* Pd5Cu4(1 0 1) surface (I4/mmm), 6.7 Å film: hybrid DFT (HSE06) computed VBM–CBM gap 0.00 eV
* Ga6AlP2As5 (Cm), Sb substituting for P (next to 1 Al and 3 Ga), 1 in 6: hybrid DFT (HSE06) computed widest DOS gap near the Fermi level EF 1.772 eV, computed electronic gap between occupied and empty levels 1.772 eV